Compound & Case & Theory & Remark & Result \\
\hline
N on O's site near the interface of amorphous Al2O3 on amorphous InGa3Zn2O8 & 0.2 Å into the amorphous InGa3Zn2O8 from interface 1 & TASK & one site in one model; the glass itself may hold the carrier; includes a wider rearrangement of the stack; the same calculation in HSE06 missed its lab check & +2/0 CTL referenced to the VBM of amorphous InGa$_{3}$Zn$_{2}$O$_{8}$ 0.90 eV \\
magnesium on the gallium site near the interface of a-HfO$_{2}$ on a-InGa$_{3}$Zn$_{2}$O$_{8}$ & site in the amorphous InGa$_{3}$Zn$_{2}$O$_{8}$ film, 0.5 Å off interface 2, CN = 4 (O) & DFT-HSE06 & one site in one model; a metastable level; this method missed its lab check & 0/-1 CTL referenced to the VBM of amorphous InGa$_{3}$Zn$_{2}$O$_{8}$ 1.00 eV; (0/-1) charge transition level below the CBM of amorphous InGa$_{3}$Zn$_{2}$O$_{8}$ 1.86 eV; 0/-1 CTL referenced to the VBM of amorphous HfO$_{2}$ 0.92 eV; (0/-1) charge transition level below the CBM of amorphous HfO$_{2}$ 4.63 eV \\